Computed values

According to r²SCAN, Th2Se3 (P-4m2) has a density of 8.48 g/cm³, an energy above competing phases of 55 meV/atom, a cohesive energy of 5.80 eV/atom and a states at Fermi level of 0.50 per eV per atom.